First-principles data

[PBEsol on rescaled r2SCAN geometries] Al in Fm-3m, H-H pair (interstitial H), 108-site supercell (remark: not checked against measurements; takes r2SCAN's k-mesh correction, which is too large for this functional; only an order of magnitude, with no vibrational entropy): base-10 logarithm of the mass-action constant for pair formation at 100 °C (dilute solution, concentrations per host atom) = 1.1, base-10 logarithm of the mass-action constant for pair formation at 400 °C (dilute solution, concentrations per host atom) = 0.7
[r2SCAN on r2SCAN+rVV10 geometries] bare Mo(110), surface Mo atom (bonded to 10 Mo, and to 2 C and N of the adsorbate; level with the adsorbate-free surface's top heavy atom) beside intact adsorbed imidazole, coverage 0.89 per nm²: Bader atomic charge q(Mo) in the electronic ground state = 0.38 e, Bader charge of Mo with the core hole (hole charge included) = -0.08 e
[CCSD(T)//ωB97X-D3(BJ)] F-atom loss on electron ionization of gaseous MoSF2 (products: MoSF⁺ + F + 2 e⁻) (remark: not checked against measurements; some of this molecule's thresholds have a large triples correction; spin-contaminated): 0 K thermochemical threshold energy = 13.75 eV
[r2SCAN+rVV10//rev-vdW-DF2] an adlayer of Cp on Si-terminated Mo5Si3(110), 1.01 nm² cell (remark: not checked against measurements): ΔEf per adsorbate at 1.0 nm^-2 vs. CH4(g) and H2(g), mean = 5.90 eV, ΔEf per adsorbate at 2.0 nm^-2 vs. CH4(g) and H2(g), mean = 5.94 eV, ΔEf per adsorbate at 3.0 nm^-2 vs. CH4(g) and H2(g), mean = 6.01 eV, ΔEf per adsorbate at 4.0 nm^-2 vs. CH4(g) and H2(g), mean = 6.15 eV, ΔEf per adsorbate at 5.0 nm^-2 vs. CH4(g) and H2(g), mean = 6.43 eV
[r²SCAN] amorphous phase of In-Ga-Zn-O with 1:3:2 cation stoichiometry, O atom (neighbours Ga at 1.81 Å (which has 3 O), In at 2.07 Å (5 O), In at 2.17 Å (6 O); 2.75 Å from the defect) at an O vacancy (charge +1; the missing O was bonded to 2 Ga and 1 Zn; nearest metals Ga at 1.7 Å, Ga at 1.8 Å, Zn at 2.0 Å, Ga at 2.7 Å and Zn at 3.4 Å) (remark: not checked against measurements; a learned potential made the glass; this form is never the stable one in HSE06): ¹⁷O isotropic hyperfine coupling constant = -30.0 MHz, ¹⁷O hyperfine principal value (smallest in magnitude) = -21.0 MHz, ¹⁷O hyperfine coupling Ayy (intermediate-magnitude principal value) = -21.8 MHz, largest-magnitude ¹⁷O A-tensor principal component = -47.4 MHz
[r2SCAN+rVV10//rev-vdW-DF2] the reaction cyclo[CH(SiCl)CHCHCHCH]* → (Cp)* + SiCl* on Si-terminated MnP-type RhSi(011) (axes b < a < c) (remark: the same calculation in rev-vdW-DF2 missed its lab check): activation energy from the adsorbed reactant = 0.78 eV
[rev-vdW-DF2] solid Sn(C10H18P2) (C10H18P2 has SMILES CC(C)(C)C1=PC(C(C)(C)C)=P1), molecular crystal, space group C2/c, 2 formula units per primitive cell (remark: this method missed its lab check on differences between like compounds; this functional's sublimation energies depend on the pseudopotentials): static sublimation energy without vibrational contributions = 106.0 kJ mol⁻¹, enthalpy of sublimation at 298 K = 102.9 kJ mol⁻¹, negative of the intermolecular lattice energy = 107.7 kJ mol⁻¹, energy of the gas-phase optimised molecule relative to the isolated molecule in its crystal conformation = -1.8 kJ mol⁻¹
[r2SCAN + a Boltzmann size-effect model] β-MgPd3 in Pm-3m, (110) single crystal, in-plane transport perpendicular to [001], fully diffuse surface scattering (p = 0) (remark: not checked against measurements; its bulk resistivity comes from a calculation that missed its lab check): 295 K resistivity of a 5 nm-thick film = 21.0 uOhm cm, 295 K resistivity of a 10 nm-thick film = 14.8 uOhm cm, 295 K resistivity of a 20 nm-thick film = 11.4 uOhm cm
[rev-vdW-DF2] atomic I adsorbed on Si/Ti-terminated C54-TiSi2(131) (axes a < b < c): nearest surface Ti distance from adsorbate I = 2.61 angstrom
[r2SCAN+rVV10] free-standing ZrO2 slab (parent phase: polar orthorhombic Pca21, orientation: (001), cation layers: 8), bare slab, polar direction along c, face labels follow the polarization of the bulk-truncated structure (remark: not checked against measurements; the film left that phase as it relaxed, and what it became depends on the search): ECN of cation layer 1 from the P+ surface = 4.8, ECN of cation layer 2 from the P+ surface = 6.2, ECN of cation layer 3 from the P+ surface = 6.5, ECN of cation layer 4 from the P+ surface = 6.6, ECN of cation layer 5 from the P+ surface = 6.5, ECN of cation layer 6 from the P+ surface = 6.3
[r²SCAN] amorphous In-Zn oxide (In:Zn = 5:1), Zn atom (bonded to 4 O at 1.92 to 1.97 Å), defect-free, quenched sample 2 (remark: such values missed their lab check; a learned potential made the glass): zinc-67 quadrupolar coupling C_Q = -16.8 MHz, ηQ = 0.20
[B3LYP-D4/C-PCM] HF2⁻ attack on a Zr(OH)3-OZr(OH)3 cluster representing ZrO2 with Zr–O bond rupture in aqueous medium, with 3 extra explicit water molecules and 1 M etchant, route where the new group first attaches to the metal (remark: this method missed its lab check; the metal has fewer neighbors than in many solids, so may react far more easily than its film; the metal may hold too few waters; ωB97M-V's barriers on metals are below measured ones; forms with a further bridge, which can be much lower, were left out): Gibbs free energy increase at 25 °C between the two points that define the ωB97M-V barrier = 44.0 kJ mol⁻¹